| formula | symmetry | system | functional | calculated band gap [eV] |
|---|---|---|---|---|
| HfSnPt₂S₈ | C2/m | using the TiSnPt₂S₈ cell parameters | GGA-PBE | 0.6 |